Calculated properties

N vacancy with 2 F atoms added near the interface between SiO₂ and GaN(1-100), z = 0.5 Å into GaN, with z = 0 at interface 1 by HISS (remark: one site in one model; the defect moves or rebonds away from this site; includes a wider rearrangement of the stack; not checked against measurements) → binding energy (positive if bound) relative to 2 free F atoms (Fermi level at the VBM of GaN) 5.77 eV, binding energy (positive if bound) relative to 2 free F atoms (Fermi level at mid-gap of GaN) 9.83 eV
amorphous Ga-Zn-O with Ga:Zn = 2:1, O atom (bonded to 3 Ga at 1.81 to 2.16 Å), quenched sample no. 8, free of defects by LAK on r²SCAN geometries (remark: such values missed their lab check; a learned potential made the glass) → quadrupole coupling C_Q of ¹⁷O 4.40 MHz